Computed values

1. H3 Na2 Rb1 (space group Immm, No. 71), uniaxially strained by -0.75% along [001]: rSCAN cell volume per atom 18.1 Å3/atom
2. HfTi2N2 (space group Immm), at 10 GPa: LDA cell volume per atom 11.4 Å3/atom
3. Ba1 Cd1 Sr2 Te4 (space group Cmmm, No. 65): BLYP cell volume per atom 39.6 Å3/atom
4. Li1 Na1 Rb2 S2 (space group P-4m2, No. 115): PBEsol cell volume per atom 25.2 Å3/atom
5. Mo3 S2 Se1 Te3 (space group Cm, No. 8), at p = 6 GPa: PET-OMAD-S+D3(BJ) (machine-learned potential) cell volume per atom 18.5 Å3/atom
6. In4 N3 P1 (space group Pm, No. 6): r²SCAN+SOC cell volume per atom 17.8 Å3/atom
7. Cu2 In3 (space group P-3m1, No. 164): PBEsol+D3(BJ) cell volume per atom 18.0 Å3/atom
8. B1 Br1 Cd2 Cl1 K1 O3 (space group R3, No. 146): Hartree-Fock cell volume per atom 27.3 Å3/atom